Calculated properties

rutile TiO2 with 4 interstitial H and 1 Ti vacancy in 16 formula units, lowest arrangement found, stress-free, space group P1, the ideal rutile cell's axes a ≤ b, single domain at 0 K and fixed strain by PBEsol (remark: the same calculation in r2SCAN+rVV10 missed its lab check; the rutile cell can't hold a distortion that may lower it; the cell is polar, so this may be a frozen ferroelectric's response; undoped rutile TiO2 comes out much too soft) => dielectric constant along c between fields of ±1 MV/cm 257, P_ind (1 MV/cm, c axis, stiffer polarity) 20.08 μC/cm2, dielectric energy density at 1 MV/cm along the stiffer of the ±c directions 7.73 J/cm³, ΔPc at 1 MV/cm (E ∥ c, softer sense) 25.33 μC/cm2, dielectric energy storage density at 1 MV/cm along the more polarizable of the +c and −c directions 9.72 J/cm³
short-circuited capacitor of tetragonal P4mm KNbO3(001) with Ru-terminated RuAl(001) electrodes, 16 cation planes thick, ending in NbO2 below and KO above, CsCl-type RuAl strained to fit the film, abrupt single-domain model, polarized away from the top interface, planes counted from the interface that the polarization points away from by r²SCAN+rVV10 (remark: not checked against measurements; the electrode is strained by up to 5.8%) => layer-resolved density of states at EF for cation layer 1 0.091 per eV per cation, layer-resolved density of states at EF for cation layer 2 0.10 per eV per cation, layer-resolved density of states at EF for cation layer 3 0.0016 per eV per cation, layer-resolved density of states at EF for cation layer 4 0.010 per eV per cation, layer-resolved density of states at EF for cation layer 5 9.8e-05 per eV per cation, layer-resolved density of states at EF for cation layer 6 0.0019 per eV per cation
(0001)-oriented hexagonal La2O3 with a hydroxylated surface carrying 10.0 OH sites per nm², C atom (in C2H5Zn; bonded to 3 H and C) of the adsorbed product of the step O-H* + ZnEt2 → O-ZnEt* + C2H6, coverage 0.83 per nm² by HSE06 ΔSCF on r²SCAN+rVV10 geometries (remark: its lab check passed, but had no case like this; one of several forms of this termination; the surface is metastable, as it has a lower form; the product may have lower forms; a little less sure, as it converged slowly) => C 1s core-level binding energy (CLBE, from the surface's pre-adsorption vacuum level, aligned to one measured peak) 288.75 eV
Si(OSiH3)2(OH)-OH (SiO2 cluster model) + H3PO4 + H3O⁺ at TS1 of aqueous Si-O bond cleavage, 3 further explicit waters, etchant at 1 mol/L, its parts already together, associative path; at this point: Si-O forms by B3LYP-D4/C-PCM => Si-O bond distance (bond to the leaving group) 1.648 Å, imaginary frequency magnitude 102 cm-1, forming Si–O bond distance 2.123 Å, bond angle between the attacking and departing groups 87 °
amorphous Al2O3 on amorphous InGaZnO4, O atom (bonded to 1 Al at 1.76 Å and 2 In at 2.05 to 2.16 Å; 4.2 Å from the defect's centre; 2.0 Å into the amorphous InGaZnO4 from the interface) at an O vacancy with added 2 Cl (charge 0; 0.9 Å into the amorphous InGaZnO4 from the interface) in a stack by HSE06 ΔSCF (remark: atoms' shifts narrowly missed their lab check; one small model of the interface; includes a wider rearrangement of the stack) => ΔBE(O 1s) vs. the interior mean of defect-free amorphous InGaZnO4 -0.62 eV
pristine TiN(100) after an uptake of 8.4 F atoms nm⁻², recoil ejection of TiF from the surface, kick along the outward normal to the group TiF as a whole, which has 5 Ti-N bonds to the surface and whose Ti lies 1.77 Å below the highest atom, 0.71 nm² cell at 0 K by r2SCAN (remark: not checked against measurements) => neutral TiF removal energy at frozen geometry 8.25 eV
Ge on Si's site near the interface of HfO2/SiO2 on Si(001), 1.2 Å into the amorphous SiO2 from interface 2, the first interface of SiO2 with HfO2, at a site bonded to 4 O by TASK (remark: one site in one model; includes a wider rearrangement of the stack; the same calculation in HSE06 missed its lab check) => effective U for charge state -1 -1.29 eV
gaseous SnCp2, name: bis(cyclopentadienyl)tin by G0W0@ωB97X-D3(BJ)//ωB97X-D3(BJ) (remark: not checked against measurements) => EB of occupied level 2 (numbered from the HOMO, degenerate levels grouped) 9.2 eV, EB of occupied level 3 (numbered from the HOMO, degenerate levels grouped) 9.2 eV, EB of occupied level 4 (numbered from the HOMO, degenerate levels grouped) 12.8 eV, EB of occupied level 5 (numbered from the HOMO, degenerate levels grouped) 13.2 eV, EB of occupied level 6 (numbered from the HOMO, degenerate levels grouped) 13.3 eV, EB of occupied level 7 (numbered from the HOMO, degenerate levels grouped) 13.5 eV
amorphous phase of In-Ga-Zn-O with 3:1:2 cation stoichiometry, O atom (bonded to 2 In and 1 Ga; 3.34 Å from the defect) at an O vacancy holding one H (charge -1; as H on metal; the missing O was bonded to 1 In and 2 Zn; nearest metals Zn at 1.8 Å, In at 1.9 Å, Zn at 1.9 Å, In at 3.1 Å and Ga at 3.5 Å) by r2SCAN (remark: such values missed their lab check; a learned potential made the glass; it may ionize in a larger cell; metals trap two of the electrons, and in HSE06 such forms are almost never as stable as charge +1) => C_Q(¹⁷O) 4.55 MHz, ηQ 0.24
gaseous GaCl3(NHMe2), name: trichloro(dimethylamine)gallium by G0W0@ωB97X-D3(BJ)//ωB97X-D3(BJ) => EB of occupied level 1 (numbered from the HOMO, degenerate levels grouped) 11.1 eV
Si–N bond rupture upon H3PO4 attack on the silicon nitride model compound Si(NH2)2(OH)-NHSiH3 in aqueous media, 1 further explicit water, etchant at 1 mol/L, associative path by ωB97M-V/SMD//B3LYP-D4 (remark: this method missed its lab check; probably overstates the barrier, as another protonated group would leave first; ωB97M-V's Si-N barriers are far below those from measured etch rates) => electronic part (gas phase) of the Gibbs activation barrier at 25 °C 5.4 kJ mol⁻¹, continuum solvation contribution to the Gibbs energy of activation at 25 °C 46.0 kJ mol⁻¹, ZPE contribution to ΔG‡ at 25 °C -13.8 kJ mol⁻¹, thermal correction to ΔH‡ at 25 °C (ZPE not included) -2.8 kJ mol⁻¹, entropy term (-TΔS) of the free energy barrier at 25 °C 5.9 kJ mol⁻¹
hydroxylated monoclinic ZrO2(-111), with 2.3 terminal OH, 2.3 bridging OH and 2.3 H2O per nm², recoil ejection of H2O from the surface, kick along the outward normal to the group H2O as a whole, which has 1 O-Zr bond to the surface and whose O lies 0.23 Å below the highest atom, 1.33 nm² cell at 0 K by r²SCAN molecular dynamics (remark: not checked against measurements; may be off, as the trajectory didn't conserve energy well) => outward E_kin of H2O after escape (estimate for 1.494 eV recoil) 0.06 eV
HCHO adsorbed on Al-terminated D023-ZrAl3(110) by detailed balance with unit sticking on rev-vdW-DF2 (remark: this method missed its lab check on binding energies) => log₁₀ of the desorption rate coefficient in s⁻¹ at 200 °C -2.2, log₁₀ of the desorption rate coefficient in s⁻¹ at 300 °C 1.0, log₁₀ of the desorption rate coefficient in s⁻¹ at 400 °C 3.3
gas-phase proton-transfer reaction BCl3 + PH3 → BCl2PH2 + HCl by PBE0-D3(BJ)//ωB97X-D3(BJ) => enthalpy of reaction at 298 K 54.5 kJ mol⁻¹
amorphous phase of In-Ga-Zn-O with 1:1:2 cation stoichiometry, O atom (bonded to 4 Zn; 3.65 Å from the defect) at an O vacancy (charge +2; the missing O was bonded to 4 Zn; nearest metals Zn at 1.9 Å, Zn at 2.2 Å, Zn at 2.4 Å, Zn at 2.7 Å and Zn at 2.9 Å) by HSE06 on r²SCAN geometries (remark: such values missed their lab check; a learned potential made the glass) => C_Q(¹⁷O) 2.83 MHz
InAl3P4 [P-43m], Mo_i, an ordered alloy by HSE06 (remark: a lower state may be missing; a further charge may be stable; this method missed its lab check) => lowest charge state that is stable 0.00 e
the reaction CHCCHCHCHC* → CCHCHCHCC* + H* on Al/Ru-terminated RuAl(110) by r²SCAN+rVV10//rev-vdW-DF2 (remark: not checked against measurements; the slab's lower magnetic state isn't used) => ΔE of reaction with adsorbates at infinite separation 0.22 eV
amorphous In-Ga-Zn oxide (In:Ga:Zn = 2:3:1), O atom (bonded to 2 Ga and 1 Zn; 2.74 Å from the defect) at an O vacancy with one H 3.0 Å away (charge -1; as H on metal; the missing O was bonded to 2 Ga and 1 Zn; the metals nearest to the vacant site are Zn at 1.8 Å, In at 2.0 Å, In at 2.5 Å, Ga at 3.3 Å and Ga at 3.5 Å) by r2SCAN (remark: not checked against measurements; a learned potential made the glass; metals trap two of the electrons, and in HSE06 such forms are almost never as stable as charge +1; includes a lasting rearrangement of the glass; without the cell's charged background, about 0.2 eV higher per unit of positive charge; with the core hole its sign may differ) => O 1s XPS binding energy shift (initial-state approximation) referenced to the mean of all O sites in the defect-free film -0.07 eV, initial-state oxygen 1s core-electron binding energy minus that of the same atom without the defect 0.07 eV
a-Nb2O5, reaction Nb-O + H2 → Nb-H + H-O of one molecule with one Nb-O bond, at one 2 Å bond picked as typical, with the attacked Nb bonded to 6 O, and the leaving O to 2 Nb at an angle of 163° to the bond by r²SCAN+rVV10 (remark: a learned potential made the glass; reducing the cations instead may be far more favourable; the attacked bond doesn't fully break) => calculated zone-centre energy gap of the cell at the product geometry 2.89 eV
OH/H-terminated Si0.5Ge0.5(100) (OH on Si and H on Ge of each dimer, alternating sides along the row), I atom (in H2ISi; bonded to Si; accepting an H bond from O) of reacted SiH2I2 (split into H2ISi (on Ge) and I (on Si)), coverage 0.82 per nm² by HSE06 ΔSCF on r²SCAN+rVV10 geometries (remark: its lab check passed, but had no case like this; one random arrangement of the alloy; other products may be lower) => I 3d5/2 core-level binding energy (CLBE, from the surface's pre-adsorption vacuum level, aligned to one measured peak) 624.74 eV
the transition state of the gas-phase protolysis SiHCl3 + CH3CH2OH → SiCl3OCH2CH3 + H2, singlet path by ωB97X-D3(BJ) => imaginary frequency magnitude 1363 cm-1, silicon–hydrogen interatomic distance for the additional bond joining the reactants 1.87 Å, Mayer bond order of the extra silicon–hydrogen bond connecting the two reactant fragments 0.19, Hirshfeld charge of the first reactant fragment -0.18 e
amorphous InGaO_x (In/Ga = 1/2), O atom (neighbours Ga at 1.90 Å (which has 4 O), In at 2.08 Å (7 O), In at 2.25 Å (6 O), In at 2.28 Å (6 O)), defect-free, quenched sample 7, 1 eV broadening, energy scale calibrated to ZnO's measured peak by LAK with a full core hole on r²SCAN geometries (remark: such values missed their lab check; a learned potential made the glass) => oxygen K-edge photoabsorption onset (defined by σ reaching 0.25 Mb) 532.63 eV, centre of gravity of the oxygen K-edge X-ray absorption spectrum over 528–548 eV 538.27 eV, position of the 1st of 2 absorption peaks at the O K edge 534.2 eV, O K-edge NEXAFS peak energy (2nd peak out of 2) 537.2 eV
SiH(CH3)3* → Si(CH3)3* + H* on Ni(111) by optB88-vdW//rev-vdW-DF2 (remark: the same calculation in rev-vdW-DF2 missed its lab check; the path may rise further; it probably has a faster way to split; only an estimate, as no saddle converged) => forward activation barrier from the adsorbed reactant 0.31 eV, apparent activation energy relative to the gas-phase reactant -0.23 eV
charge-compensated Sr-doped tetragonal ZrO2 (P42/nmc) with Sr on 6.25% of cation sites and vacancies on 3.12% of O sites, clamped to the polar phase's (111) plane at +2% biaxial strain, in its own lowest orientation, one quasi-random Zr30Sr2O62 cell by r2SCAN (remark: the same calculation in r2SCAN+rVV10 missed its lab check; the tetragonal cell has distorted in this method) => relative energy ΔE (vs. monoclinic film) -24.1 meV per formula unit